| formula | symmetry | functional | result |
|---|---|---|---|
| CoTaZrSi2 | No. 22 | PBEsol+DMFT | highest long-lived on-site d-electron moment in the paramagnetic (PM) phase 0.645 μB; maximum equal-time d-shell moment 1.525 μB; quasiparticle mass enhancement factor m*/mb 1.516 |
| Cs2NaRhCl6 | Fm-3m | PBEsol+DMFT | highest long-lived on-site d-electron moment in the paramagnetic (PM) phase 0.020 μB; maximum equal-time d-shell moment 1.077 μB |